First-principles data

Calculations on La₅AgPb₃ [P6₃/mcm, No. 193] (+1.6% biaxial strain in the (10-10) plane) with r²SCAN yield a strain energy of 3.631 meV per atom and a half-trace of the in-plane stress tensor (compression negative) of 1.147 GPa.